Computed values

[DFT-PBEsol] intermetallic CaAu2AgZn2 (space group No. 164), -2% biaxial strain in the (0001) plane: density of states within about 0.2 eV of the Fermi energy = 0.359 states/eV per atom, strain energy = 7.381 meV/atom, average in-plane stress (tensile positive) = -3.470 GPa